* ordered Hf₀.₅Zr₀.₅O₂ in Pc, no. 7, hafnium-site scandium paired with a vacant oxygen site, polar orthorhombic phase, Hf and Zr in alternate (001) planes, charge 0, spin 1/2, on the O site with 2 Hf and 1 Zr at a mean 2.11 Å, about C1 symmetry, nucleus: Zr with 7 O at 2.04 to 2.28 Å, 3.54 Å from the atom with the most spin: r²SCAN on HSE06 geometries ⁹¹Zr quadrupole coupling constant C_Q 22.8 MHz, integrated spin magnetization in the atom's Voronoi volume 0.007 electrons
* monoclinic ZrO₂, zirconium-site lanthanum, charge +2, spin 3/2, about C1 symmetry, nucleus: Zr with 7 O at 2.03 to 2.33 Å, 9.43 Å from the atom with the most spin: PBEsol on HSE06 geometries (remark: a lower, rearranged state exists) ⁹¹Zr quadrupole coupling constant C_Q 24.2 MHz, integrated spin magnetization in the atom's Voronoi volume 0.006 electrons
* tetragonal ZrSiO₄ in I4₁/amd, no. 141, zirconium-site yttrium paired with a vacant oxygen site, charge 0, spin 1/2, about Cs symmetry, nucleus: Zr with 8 O at 2.11 to 2.28 Å, 3.66 Å from the atom with the most spin: DD-PBE0 on HSE06 geometries (remark: this charge is never the stable one) ⁹¹Zr quadrupole coupling constant C_Q 22.9 MHz, integrated spin magnetization in the atom's Voronoi volume 0.011 electrons